Computed values

Cu(acac)2 adsorbed on Al/Cu-terminated η2-CuAl(001) (axes b < c < a) (acac: acetylacetonate) was studied in RPBE//rev-vdW-DF2 (remark: the same calculation in rev-vdW-DF2 missed its lab check on binding energies), where its free energy of adsorption with harmonic vibrational contributions at 200 °C and 10 Pa equals -0.88 eV, its free energy of adsorption with harmonic vibrational contributions at 300 °C and 10 Pa equals -0.59 eV and its free energy of adsorption with harmonic vibrational contributions at 400 °C and 10 Pa equals -0.30 eV. gold segregated at the Mo(110)∥Ru(0001) coincidence interface (one impurity atom per 1.05 nm², near-coincidence match of 15:16 surface cells, in-plane rotation 24.7°, misfit accommodated by straining the ruthenium 3% and 0.9%) was studied in DFT (r2SCAN) (remark: this method missed its lab check; an idealized interface, with no sites tried inside the Ru), where its Rice-Wang change in work of separation per solute atom, solute on the Ru fracture surface (negative if embrittling) equals -0.66 eV and its segregation-induced change in ideal work of fracture per unit area, solute ending up on the Ru fracture surface equals -0.10 J m⁻². Within DFT (r2SCAN), an O atom (bonded to 1 Ga and 3 Zn; 2.73 Å from the defect) at interstitial H (charge +1; as a hydroxyl; nearest metals Zn at 2.4 Å, Zn at 2.4 Å, Zn at 2.7 Å, In at 2.8 Å and Ga at 2.9 Å) in amorphous InGaZnO4 of low density (5.24 g/cm³) (remark: such values missed their lab check; a learned potential made the glass; includes a lasting rearrangement of the glass) is found to have a ¹⁷O quadrupolar coupling constant C_Q of -2.44 MHz and a quadrupolar asymmetry parameter η_Q of 0.12. Within optB88-vdW//rev-vdW-DF2, the reaction Ir(EtCp)* → Ir* + (EtCp)* on Ir(100) (remark: the same calculation in rev-vdW-DF2 missed its lab check; DFT didn't follow the whole path) is found to have an activation energy from the adsorbed reactant of 1.47 eV. Within G0W0@ωB97X-D3(BJ)//ωB97X-D3(BJ), gaseous MoCl3(NMe2) (name: trichloro(dimethylamido)molybdenum) (remark: not checked against measurements) is found to have an ionization energy of occupied level 7, counted from the highest, degenerate levels grouped of 11.9 eV, an ionization energy of occupied level 8, counted from the highest, degenerate levels grouped of 12.3 eV, an ionization energy of occupied level 9, counted from the highest, degenerate levels grouped of 12.6 eV, an ionization energy of occupied level 10, counted from the highest, degenerate levels grouped of 12.9 eV, an ionization energy of occupied level 11, counted from the highest, degenerate levels grouped of 13.2 eV and an ionization energy of occupied level 12, counted from the highest, degenerate levels grouped of 13.2 eV. an O vacancy with added 2 F near the interface of amorphous HfO2 on amorphous SiO2 (model 2) (0.3 Å into the amorphous HfO2 from interface 1) was studied in hybrid DFT (HSE06) (remark: one site in one model; shallow levels aren't counted), where its stable defect charge from VBM to CBM of amorphous HfO2 equals 0.00 e. Within DFT (r2SCAN), a nitrogen substitutional on oxygen in ferroelectric orthorhombic hafnium dioxide (O site, CN = 3 (Hf), d_avg = 2.10 Å, M = 0 μB (q = +3), 1 μB (q = +2)) (remark: it has rearranged away from the named sites; such values missed their lab check) is found to have a ΔE_rel at q = +2, initial geometry q = +3 of 3.74 eV. Ir on Al's site in alpha-Al2O3 (space group R-3c) (charge +3, spin 3/2, about C3 symmetry, nucleus: O with 4 Al at 1.84 to 2.03 Å, 3.49 Å from the atom with the most spin, mean of 3 alike) was studied in hybrid DFT (HSE06), where its spin-up minus spin-down p occupation in the atom's PAW sphere equals 0.019 electrons. Within optB88-vdW on rev-vdW-DF2 geometries, an ordered monolayer of the phosphonic acid C4H11O3P (R-PO(OH)2 → RPO3H* + H*, R = butyl, H* on a surface anion) on bare tetragonal SrTiO3(001), TiO2-ended (remark: not checked against measurements; a small difference, which magnifies errors) is found to have a ΔE per added molecule (2.20 → 3.30 molecules/nm², ΔE < 0 favorable) of -3.8 eV. Within DD-PBE0 on HSE06 geometries, a pair made of a carbon substitutional on nitrogen and a boron substitutional on aluminum in 2H-aluminium nitride (charge 0, spin 1/2, about C1 symmetry, nucleus: Al with 3 N at 1.87 to 1.91 Å and 1 C at 2.02 Å, 2.02 Å from the atom with the most spin) (remark: the isotropic part lacks core polarization) is found to have an isotropic ²⁷Al HFCC of 1.63 MHz and a ²⁷Al anisotropic hyperfine constant b (A∥ = a + 2b) of 6.43 MHz. Within r²SCAN ΔSCF, a pair made of an oxygen vacancy and a nitrogen substitutional on oxygen in rhombohedral perovskite lanthanum aluminum oxide (charge +1, atom: O with 2 Al at 1.77 to 1.89 Å and 4 La at 2.55 to 2.90 Å, 3.8 Å from the defect) (remark: such values missed their lab check) is found to have an O 1s XPS chemical shift relative to the defect-free host of 0.58 eV, an initial-state component of the oxygen 1s XPS chemical shift, referenced to the defect-free host of 0.46 eV and a final-state relaxation contribution to the O 1s BE shift from the perfect-lattice value of 0.12 eV. Within hybrid DFT (HSE06), an O atom (bonded to 1 H at 0.97 Å, 1 Zn at 2.04 Å and 2 In at 2.12 to 2.32 Å; bonded to the added H; 5.4 Å into the amorphous InGaZnO4 from the interface) at interstitial H (charge +1; 5.8 Å into the amorphous InGaZnO4 from the interface) in a stack of a-HfO2-coated a-InGaZnO4 (remark: one small model of the interface) is found to have a ground-state intrinsic atomic orbital (IAO) charge on the oxygen atom of -0.85 e. Within DFT (r2SCAN), P-4m2 GaAlAs2 with 3.4×10²⁰ Mg atoms/cm³ occupying 3.12% of the Al positions (ordered alloy, neutral dopants in a periodic supercell, undoped r2SCAN lattice parameters, without SOC) (remark: the same calculation in HSE06 missed its lab check) is found to have a calculated change in the gap between the host-like VBM and CBM on doping of -0.030 eV. Within LAK on r²SCAN geometries, a Ga atom (bonded to 4 O; 3.48 Å from the defect) at interstitial H (charge -1; as H on metal; nearest metals Ga at 1.6 Å, In at 2.1 Å, Zn at 2.9 Å, Zn at 3.4 Å and Zn at 3.4 Å) in amorphous In-Ga-Zn oxide (In:Ga:Zn = 1:2:1) (remark: such values missed their lab check; a learned potential made the glass; usually not the lowest form at this charge; includes a lasting rearrangement of the glass; the sign means little, as η is near 1) is found to have a ⁷¹Ga QCC (C_Q) of 18.0 MHz. The reaction 1/2 F2(g) → F(surface) on F adsorbed on clean Ag(111), coverage 4.6 nm⁻² (0.86 nm² supercell) was studied in rev-vdW-DF2//r²SCAN+rVV10 (remark: r2SCAN+rVV10 missed its lab check), where its average reaction energy from zero to this coverage equals -2.52 eV and its mean energy change of the reaction on going from 3.5 nm⁻² to this coverage equals -2.47 eV. Within HISS, an N vacancy near the interface of Al2SiO5 on GaN(0001) (4.1 Å into the GaN from interface 1, the Ga face, (0001), of GaN against Al2SiO5, total charge +2, reaction: H in the N vacancy → the vacancy + H on a nearby anion) (remark: one path at one site in one model; not checked against measurements) is found to have a forward reaction barrier of 2.53 eV, a reverse reaction barrier of 1.62 eV and a ΔE_rxn of 0.91 eV. the reaction HfH(NH2)(Cp)* → HfH(NH2)* + (Cp)* on Hf/N-terminated HfN(100) was studied in harmonic transition-state theory on r²SCAN+rVV10//rev-vdW-DF2 (remark: the same calculation in rev-vdW-DF2 missed its lab check on barriers; a much lower path may exist; DFT didn't follow the whole path), where its log10 k_f(200 °C) in s⁻¹ equals -3.2, its log10 k_f(300 °C) in s⁻¹ equals -0.3, its log10 k_f(400 °C) in s⁻¹ equals 1.7 and its base-10 logarithm of the per-site reverse rate constant in s⁻¹ at 300 °C and unit coverages equals 6.4. Within ωB97M-V//r²SCAN+rVV10, the reaction Y* + 3 F* + 2 CH4(g) → YF(CH3)2(g) + 2 HF(g) at the added Y atom (originally bonded to 6 F) on YF3(010) plus one YF3 unit (1.66 nm² supercell) (remark: r2SCAN+rVV10 missed its lab check on which materials etch) is found to have an overall reaction energy per removed atom of 8.84 eV. A Zn atom (neighbours O at 1.90, 1.97 and 2.06 Å; H at 1.63 Å; nearest metal Zn at 2.83 Å; 1.63 Å from the defect) at an O vacancy holding one H (charge +1; as H on metal; the missing O was bonded to 1 Ga and 2 Zn; nearest metals Zn at 1.7 Å, Zn at 1.9 Å, Ga at 2.4 Å, Zn at 2.8 Å and Zn at 2.8 Å) in amorphous Ga-Zn-O with Ga:Zn = 1:5 was studied in HSE06 on r²SCAN geometries (remark: such values missed their lab check; a learned potential made the glass), where its QCC C_Q for Zn-67 equals 24.3 MHz and its quadrupolar asymmetry parameter η_Q equals 0.16. Within r²SCAN on r²SCAN+rVV10 geometries, a Zr atom (bonded to 4 N, and to As of the surface) of intact adsorbed Zr(NMe2)4 on GaAs(110) (clean surface) (surface coverage 0.74 nm⁻²) (remark: less sure, as electrons probably drifted into a level that the hole pulls down) is found to have a Bader charge of Zr with the core hole (hole charge included) of 2.13 e and a change in adsorbate Bader electron population from the ground state to the core-hole state (overestimates electron transfer) of 0.41. A silver substitutional on tin in cassiterite (stannic oxide) (N↑ − N↓ equivalent to 1 μB at q = 0 and 2 μB at q = -1) was studied in DFT (r2SCAN) (remark: such energies were too low in their lab check), where its vertical emission energy for radiative electron capture at charge state 0 equals 0.14 eV, its vertical photoionization energy for electron emission from charge state -1 equals 1.56 eV, its vertical emission energy for radiative capture of a hole by the defect in charge state -1 equals 0.22 eV and its vertical photoionization energy for hole emission from charge state 0 equals 1.64 eV. An O atom (bonded to 3 In; 3.12 Å from the defect) at an O vacancy (charge +2; the missing O was bonded to 3 In; nearest metals In at 2.3 Å, In at 2.4 Å, In at 2.4 Å, In at 3.2 Å and In at 3.5 Å) in amorphous In-Zn-O with In:Zn = 5:1 was studied in HSE06 on r²SCAN geometries (remark: such values missed their lab check; a learned potential made the glass), where its ¹⁷O quadrupolar coupling constant C_Q equals 6.42 MHz. the protolytic elimination of HCl from RuCl4 + H2O2 to form Ru(OOH)Cl3 in the gas phase was studied in ωB97M-V//ωB97X-D3(BJ) (remark: this method missed its lab check on activation energies; a ground state's spin is unsure; spin-contaminated; part of the path wasn't followed, so the barrier may be higher), where its enthalpy barrier at 298 K with respect to the free reactants on the singlet potential energy surface equals 18.8 kJ mol⁻¹. Within rev-vdW-DF2, subsurface interstitial F under the Si/Ti-terminated C54-TiSi2(131) surface (axes a < b < c, the most weakly bound atom of an adsorbed layer of 9.5 F atoms/nm² (7 per cell), with the others left on the surface, most stable site 2.15 to 4.3 Å deep) (remark: metastable, as a structure with a displaced host atom lies lower) is found to have a maximum host displacement Δr_max due to all F atoms in the cell of 0.54 Å and an elastic energy stored in the cell's host lattice by all its fluorine atoms of 2.68 eV. The reaction CaH2* → Ca vacancy + CaH2(g) at a top Ca atom (originally bonded to 7 F) on (111) surface of CaF2 (1.52 nm² supercell) was studied in r²SCAN+rVV10 (remark: not checked against measurements), where its E_des(etch product) equals 6.15 eV. Within RPBE//r²SCAN+rVV10, the etch step (*Si)GeCl3 + Cl(g) → *Si• + GeCl4(g) (Cl• breaking the last Ge-Si back bond, from the Ge side; once the site has reacted with 2 Cl2) on Si0.5Ge0.5(100)(2×1) with one Cl per dimer atom (initial bond lengths at one Ge site: Ge–Cl 2.17, 2.17, 2.17 Å, Ge–Si 2.52 Å, cell area 1.22 nm²) (remark: r2SCAN+rVV10 missed its lab check on barriers; includes the strain of a crowded layer; one random arrangement of the alloy; semilocal DFT tends to lower or remove radicals' barriers) is found to have an activation energy from the adsorbed state of 0.41 eV and a highest overall barrier between any state and a later state, with the desorption step counted of 0.41 eV. A surface Ti atom (bonded to 6 O; 1.4 Å below the adsorbate-free surface's top heavy atom) beside the adsorbed product of the step O-H* + Ti(OEt)4 → O-Ti(OEt)3* + EtOH on hydroxylated anatase TiO2(001), with 4.7 terminal OH per nm² (coverage 0.78 per nm²) was studied in HSE06 ΔSCF on r²SCAN+rVV10 geometries (remark: its lab check passed, but had no case like this; the real surface's full reconstruction is left out; its calibration, in a metal, may not carry over; the product may have lower forms; less sure for a transition metal in a compound), where its binding energy E_b of the titanium 2p3/2 level with respect to the vacuum level of the surface without adsorbates (calibrated to one measured line) equals 463.36 eV. Within LDA on PBEsol geometries, randomly distributed N interstitials in cobalt metal (Co) (space group P6_3/mmc, No. 194) (12.0 for every 100 sites of the host lattice, starting from ferromagnetic order) is found to have an average magnitude of the atomic magnetic moments of 1.13 μ_B and a largest local magnetic moment magnitude of 1.68 μ_B. A scandium substitutional on zirconium in zirconium mononitride (ZrN) (space group Fm-3m, No. 225) (chemical-potential range limited by precipitation of the pure elements or by vacancies forming spontaneously, without other compounds as competing phases) was studied in RPBE on r²SCAN geometries (remark: not checked against measurements), where its solution energy of Sc under Zr-rich conditions, relative to bulk Sc equals -1.00 eV and its solution energy of Sc under N-rich conditions, relative to bulk Sc equals -2.97 eV. Within DFT (r2SCAN), P bound to a monovacancy in aluminium (Al) (space group Fm-3m, No. 225) (P coordinated by 12 Al) (remark: not checked against measurements) is found to have an interstitial P–vacancy binding energy without zero-point correction (positive = attractive) of 2.73 eV and a binding energy E_b between the vacancy and the P interstitial (zero-point vibrations included, positive if binding is favourable) of 2.77 eV. Within r²SCAN molecular dynamics, the recoil ejection of NH3 from the surface of NH2/NH-terminated a-Si3N4, reconstructed, then dosed with HF at 5.2 nm⁻² (NH3 with no covalent bonds to the surface and its N 2.21 Å below the highest atom, kicked as a whole along the outward normal with 0.5899 eV, 1.16 nm² cell, 0 K, single trajectory) (remark: may be off, as the trajectory didn't conserve energy well; a learned potential made the glass) is found to have a change in potential energy ΔU at t = 20.8 fs of 0.06 eV, a change in potential energy ΔU at t = 41.8 fs of 0.14 eV, a change in potential energy ΔU at t = 65.8 fs of 0.24 eV, a change in potential energy ΔU at t = 91.3 fs of 0.32 eV, a change in potential energy ΔU at t = 119.8 fs of 0.37 eV and a change in potential energy ΔU at t = 149.8 fs of 0.39 eV. Within RPBE//rev-vdW-DF2, the bond-breaking step SiH4* → SiH3* + H* on chlorine-precovered molybdenum (321), 7.2 Cl nm⁻² (supercell area of 1.11 nm²) is found to have a reverse activation energy relative to the separately adsorbed products of 1.53 eV and an E_TS relative to the gas-phase reactant of 0.23 eV.